{"compound": "URuGa", "space_group": "P-62m", "system": "(10-10) surface, 17.4 Å film", "method": "MACE-MPA-0 (machine-learned potential)", "γ_surf [J m-2]": 1.60}
{"compound": "Hf₂Ir₉Zr", "space_group": "No. 123", "system": "sodium atom occupying a hafnium lattice site (Na_{Hf}), 1 in 4", "method": "SOGGA", "substitution energy [eV]": 5.97}
{"compound": "B2 IrYb(110) slab", "system": "11.6 Å film", "method": "r²SCAN", "calculated electronic band gap [eV]": 0.00}
{"compound": "GaSr₃Zn₃", "space_group": "No. 2", "system": "mercury atom occupying a zinc lattice site (Hg_{Zn}) (next to 2 Zn), 1 in 12", "method": "r2SCAN+SOC", "mean density of states in a window of roughly ±0.4 eV centred on E_F [states/eV per atom]": 0.620}
{"compound": "Mg₄Pd₇PtZr₄", "space_group": "No. 8", "method": "HSE06", "ΔE_f [eV atom⁻¹]": -0.82}
{"compound": "CrHf₆PbSn", "space_group": "No. 174", "method": "PET-OMat-S (machine-learned potential)", "arithmetic mean of the Voigt and Reuss shear moduli [GPa]": 44.12, "Young's modulus E in the Hill approximation [GPa]": 115.4, "maximum zone-centre phonon frequency ω_max of the modelled cell [1/cm]": 273.4, "ΔH_mix relative to Hf₆CrSn₂ (P-62m) and Hf₆CrPb₂ (P-62m) [meV atom⁻¹]": 0.256, "Poisson's ratio from the Hill-averaged bulk and shear moduli": 0.308, "polycrystalline longitudinal elastic wave velocity v_l [km/s]": 3.572}
{"compound": "LiCo6Ge6", "space_group": "P-31m", "system": "Al substituting for Ge (site 3 of 3), 1 in 18", "method": "SevenNet-0 (machine-learned potential)", "substitution energy [eV]": -0.44}
{"compound": "Au₂Ge₄Mg₃", "space_group": "No. 12", "method": "LDA", "remark": "doubtful", "mean density of states in a window of roughly ±0.4 eV centred on E_F [states/eV per atom]": 0.305}
{"compound": "Cd₃KLiO₄", "space_group": "No. 8", "method": "HSE06", "calculated maximum bandgap in the neighbourhood of the Fermi energy [eV]": 2.049, "calculated E_LUMO − E_HOMO [eV]": 2.049}
{"compound": "D022 Al₃V", "space_group": "No. 139", "system": "manganese atom occupying an aluminum lattice site (Mn_{Al}) (site 1 of 2), 3.7% Mn", "method": "PBEsol+DMFT", "largest long-lived d-shell local moment in the paramagnetic state [μB]": 3.306, "largest equal-time local magnetic moment of any d shell [μB]": 3.489}
{"compound": "Cl₆MnRbV", "space_group": "No. 149", "method": "r2SCAN+rVV10", "mean density of states in a window of roughly ±0.2 eV centred on E_F [states/eV per atom]": 0.634, "spin polarisation of the electronic states near the Fermi level [%]": 100, "maximum site-projected spin moment [μB]": 4.521}
{"compound": "Hf2ZrNb2S10", "space_group": "P3m1", "system": "Bi substituting for Nb (site 1 of 2), 1 in 6", "method": "r²SCAN", "remark": "doubtful: it includes the strain energy of another functional's geometry", "substitution energy [eV]": 2.79}
{"compound": "Rh₈Ru(100) slab", "space_group": "No. 139", "system": "8.0 Å film", "method": "r²SCAN", "γ_surf [J m-2]": 2.62}
{"compound": "Co", "space_group": "Fm-3m", "system": "Hf substituting for Co, 6.25% Hf", "method": "PBEsol+DMFT", "largest long-lived d-shell local moment in the paramagnetic state [μB]": 0.939, "largest equal-time local magnetic moment of any d shell [μB]": 1.661}
{"compound": "AlPd₂Pt(101) slab", "space_group": "No. 140", "system": "4.4 Å film", "method": "r2SCAN+SOC", "electron work function [eV]": 5.09}
{"compound": "Al₄AsNP₂", "space_group": "No. 25", "system": "neutral phosphorus vacancy (V_{P}) (site 2 of 2), 32-atom cell", "method": "PBEsol+D3", "cell spin magnetic moment [μB]": 0.993, "maximum site-projected spin moment [μB]": 0.037}